{"formula": "CsIF₆", "sg": "R3̄, rhombohedral", "case": "ε_biax = -1% in the (101̄0) plane", "xc": "HSE06", "calculated E_gap [eV]": 5.3}
{"formula": "SnPb₃Ba₂S₆", "sg": "C2, monoclinic", "xc": "PBEsol", "remark": "doubtful", "harmonic mean of the directional hole effective masses [m_e]": 0.249}